DFT results

polar dissociation of an isolated SnH(NH₂)₂ molecule to SnH(NH₂)⁺ and NH₂⁻ by electron impact | ωB97M-V//ωB97X-D3(BJ) (remark: not checked against measurements) | 0 K thermochemical threshold energy 9.39 eV
the gas-phase dissociative electron attachment e⁻ + Al(acac)2 → Al(acac) + acac⁻, acac: acetylacetonato | ωB97M-V//ωB97X-D3(BJ) (remark: not checked against measurements) | 0 K thermochemical threshold energy 1.89 eV
gas-phase dissociative ionization e⁻ + HfMe3 → HfMe2⁺ + CH3 + 2 e⁻ | r2SCAN-D4//ωB97X-D3(BJ) (remark: not checked against measurements) | 0 K thermochemical threshold energy 9.34 eV
dissociative electron ionisation of an isolated GeF₃(OH) molecule giving neutral GeF₂(OH), F⁺ and 2 outgoing electrons | r2SCAN-D4//ωB97X-D3(BJ) (remark: not checked against measurements) | 0 K thermochemical threshold energy 22.74 eV
dissociative electron ionisation of an isolated MoO₂ClI molecule giving neutral MoO₂Cl, I⁺ and 2 outgoing electrons | ωB97M-V//ωB97X-D3(BJ) (remark: not checked against measurements; includes a large, rough spin-orbit shift) | 0 K thermochemical threshold energy 12.96 eV
the gas-phase dissociative electron attachment e⁻ + Ga(O)Me → GaO⁻ + CH3 | B2GP-PLYP-D3(BJ)//ωB97X-D3(BJ) (remark: not checked against measurements) | 0 K thermochemical threshold energy 0.36 eV
gas-phase ion-pair formation e⁻ + CoMe(CO) → CoMe⁻ + CO⁺ + e⁻ | r2SCAN-D4//ωB97X-D3(BJ) (remark: not checked against measurements; a ground state's spin is unsure) | 0 K thermochemical threshold energy 15.02 eV
dissociative attachment of a free electron to TiH₂Cl (gas phase, products TiH₂⁻ and Cl) | B2GP-PLYP-D3(BJ)//ωB97X-D3(BJ) (remark: not checked against measurements; a ground state's spin is unsure) | 0 K thermochemical threshold energy 4.20 eV
dissociative electron ionisation of an isolated SiCl(NH₂)₃ molecule giving neutral Si(NH₂)₃, Cl⁺ and 2 outgoing electrons | ωB97M-V//ωB97X-D3(BJ) (remark: not checked against measurements) | 0 K thermochemical threshold energy 18.19 eV
the gas-phase ion-pair formation e⁻ + YCl2 → YCl⁺ + Cl⁻ + e⁻ | CCSD(T)//ωB97X-D3(BJ) (remark: not checked against measurements) | 0 K thermochemical threshold energy 7.93 eV
gas-phase DI channel e⁻ + SiFCl₂Br → 2e⁻ + SiFClBr⁺ + Cl | B2GP-PLYP-D3(BJ)//ωB97X-D3(BJ) (remark: not checked against measurements) | 0 K thermochemical threshold energy 12.66 eV
gas-phase dissociative electron attachment e⁻ + BF3(NCMe) → BF3⁻ + MeCN, NCMe: acetonitrile | B2GP-PLYP-D3(BJ)//ωB97X-D3(BJ) (remark: not checked against measurements) | 0 K thermochemical threshold energy 0.89 eV